Task: estimate the DFT-r2SCAN result for an I₃PbTl(110) slab (Cmcm, No. 63) (13.1 Å film).
Answer: ionisation energy 6.18 eV

Q: What does DFT-HSE06 give for a sheet of MoS2?
A: The ionisation energy is 6.32 eV.